We ran r2SCAN+rVV10 on Fe1 H6 Li4 (space group R$\bar{3}$c) and found that its rigidity modulus is 34 GPa and its E is 78 GPa.
We ran DFT-r2SCAN on KZnCrO4F (space group P-1) and found that its rigidity modulus is 27 GPa and its E is 65 GPa.
When Ta1 W6 (space group R$\bar{3}$m) is calculated with r2SCAN+D4, the rigidity modulus is 148 GPa and the E is 383 GPa.
We ran r2SCAN+rVV10 on K1 Nb1 Te2 (space group R3m) and found that its rigidity modulus is 31 GPa and its E is 77 GPa.
When molybdenum(VI) oxide (space group Amm2) is calculated with r2SCAN+rVV10, the rigidity modulus is 51 GPa and the E is 133 GPa.
When Cu6Zn6Al (space group Fmm2) is calculated with DFT-r2SCAN, the rigidity modulus is 69 GPa and the E is 175 GPa.
When silver thiophosphate (space group Pmn2$_1$) is calculated with r2SCAN+rVV10, the rigidity modulus is 14 GPa and the E is 40 GPa.
When MgHg2 (space group I4/mmm) is calculated with DFT-PBEsol, the rigidity modulus is 15 GPa and the E is 42 GPa.
We ran r2SCAN+rVV10 on Ag4 In3 S8 Tl1 (space group P$\bar{4}$m2) and found that its rigidity modulus is 13 GPa and its E is 37 GPa.
We ran r2SCAN+U on Fe1 O3 Tl1 (space group Pnma) and found that its rigidity modulus is 73 GPa and its E is 192 GPa.
We ran r2SCAN+U on lanthanum cobaltite (space group C2/c) and found that its rigidity modulus is 59 GPa.
We ran DFT-r2SCAN on S2 Si1 Zn2 (space group R3m) and found that its rigidity modulus is 41 GPa and its E is 105 GPa.